Calculated properties

Calculations on ZrS3 [P21/m] with PET-MAD-S 1.6+D3(BJ) (machine-learned potential) yield a bulk modulus B0 of 38 GPa.
With rev-vdW-DF2, we obtain for a CuSr2(1 0 1) slab [I4/mcm] (d_slab = 7.7 Å) (remark: doubtful: it includes the strain energy of another functional's geometry) a surface energy of 0.50 J m⁻².
With rVV10, we obtain for MnHf3Sc3Te2 [P-62m] (remark: doubtful: the result may have an error that comes from the set-up or the analysis) a magnetocrystalline anisotropy energy (MAE, easy axis positive) of 0.020 meV per atom and a magnetocrystalline anisotropy energy per unit volume (positive values favor an easy axis) of 0.146 MJ/m³.
Calculations on the Nb_Mn defect in MnCs2Br6 [Fm-3m] (1/4 substitution) with B1WC yield a calculated largest energy gap near the Fermi level of 0.582 eV, a net spin magnetization integrated over the cell of 10 μ_B and a maximum spin magnetic moment on a single atom of 3.651 μ_B.